Simulation summary

According to MACE-MPA-0 (machine-learned potential), BaIrO$_5$ [P$\bar{1}$, No. 2] has an E$_{form}$ of -1.34 eV per atom.
According to r²SCAN, Sr4Al5Ga [Amm2] has an E$_{form}$ of -0.31 eV per atom.
At the GGA-PBEsol level, CsAgRuCl$_6$ [P312, No. 149] shows an E$_{form}$ of -0.88 eV per atom.
According to TM, HfZrSnS$_2$Te$_3$Se [Cm, No. 8] (remark: doubtful: it includes the strain energy of another functional's geometry) has an E$_{form}$ of -0.89 eV per atom.
According to r²SCAN+SOC, Ti$_2$MoAu [Fm$\bar{3}$m, No. 225] (remark: doubtful: it includes the strain energy of another functional's geometry) has an E$_{form}$ of -0.33 eV per atom.
According to rVV10, Hf3VS2Se6 [Cm] has an E$_{form}$ of -1.18 eV per atom.
At the r²SCAN+D3(BJ) level, Rb2In3 [I4/mmm] (remark: doubtful: it includes the strain energy of another functional's geometry) shows an E$_{form}$ of -0.27 eV per atom.
At the r²SCAN level, CoNi$_2$Si$_3$ [P2$_1$/m, No. 11] shows an E$_{form}$ of -0.41 eV per atom.
At the SevenNet-0 (machine-learned potential) level, Ga$_3$NAsSb [Imm2, No. 44] shows an E$_{form}$ of -0.05 eV per atom.
According to r²SCAN+rVV10+SOC, Au$_8$In [I4/mmm, No. 139] has an E$_{form}$ of -0.06 eV per atom.
At the GGA-PBEsol level, Lu2Cu2In [P4/mbm] shows an E$_{form}$ of -0.39 eV per atom.
According to optB88-vdW, V$_3$B$_3$C [Cmcm, No. 63] (remark: doubtful: it includes the strain energy of another functional's geometry) has an E$_{form}$ of -0.72 eV per atom.